formula & symmetry & method & formation energy referenced to the Fm$\bar{3}$m phases of NaCl and NaBr [meV atom⁻¹] \\
\hline
ordered NaBr$_{0.25}$Cl$_{0.75}$ & Pm$\bar{3}$m & rev-vdW-DF2 & 9.955 \\